Computed values

diamond cubic Si, Mn on a lattice site, charge -1, spin 2, about Cs symmetry, nucleus: Si with 3 Si at 2.32 to 2.36 Å and 1 Mn at 2.43 Å, 2.43 Å from the atom with the most spin, mean of 2 alike | DD-PBE0 on HSE06 geometries (remark: may be spin-contaminated) | site spin magnetisation (Voronoi-cell integration) -0.014 electrons